Simulation summary

We ran optB86b-vdW on r2SCAN geometries on rhodium diffusion via vacancies in MoSi2 [I4/mmm, No. 139] (on the Mo sublattice, in a pair with one Mo vacancy) (remark: not checked against measurements; an upper bound; activation energies built on it missed their lab check) and found that its migration energy in the (001) plane is 5.65 eV, its upper-bound activation energy for migration in three dimensions is 6.90 eV and its highest saddle-point energy for solute jumps, relative to the most stable solute–vacancy pair is 3.61 eV.

We ran r2SCAN ΔSCF on an O atom (bonded to 4 Hf at 2.09 to 2.21 Å; 2.6 Å from the defect's centre; 4.0 Å into the monoclinic HfO2(010) from the electrode's outer plane) at interstitial O (1.5 Å outside the electrode's outer plane) in a stack of monoclinic HfO2(010) between Mo(110) electrodes (remark: atoms' shifts narrowly missed their lab check; one small model of the interface; the oxide's binding energies are probably too high) and found that its O 1s BE (vs. EF, calibrated to one measured line) is 531.62 eV.

When ScF2(H2O)-OSc(OH)2(H2O) + H2O2 in water, first intermediate of Sc-O bond cleavage without O-O scission of H2O2 (cluster model of Sc2O3) (3 further explicit waters, etchant at 1 mol/L, a path on which the metal first binds the new group; at this point: with the bond whole and a new group other than water on the metal) is calculated with ωB97M-V/SMD//B3LYP-D4, the Wiberg bond order (WBO) of the scandium–oxygen bond to the leaving group is 0.48, the q_IAO(central Sc) is 1.40 e and the IAO charge on the leaving O is -0.82 e.

When an O atom (bonded to 1 In and 2 Ga at 1.84 to 2.29 Å) in amorphous multicomponent oxide with In, Ga and Zn cations in a mole ratio of 2:3:1 (quenched sample no. 7, free of defects) is calculated with r2SCAN with semicore states (remark: such values missed their lab check; a learned potential made the glass), the ¹⁷O quadrupolar coupling constant C_Q is 5.61 MHz.